## BaY4Si3O13 [P6_3, No. 173]
HSE06 results
theoretical band gap: 6.2 eV

## CaCu6Ge2 [P4/mmm]
r²SCAN results
absorption of a small sphere in water (400 to 700 nm): 22 μm²/μm³
absorption of a small sphere in water (700 to 1350 nm): 5.8 μm²/μm³

## SrAlF5 (strontium pentafluoroaluminate) [P2_12_12_1, No. 19]
HSE06 results
theoretical band gap: 9.8 eV

## Ru2TiSi [P4/mmm, No. 123]
r²SCAN results
states at the Fermi level: 0.041 per eV per atom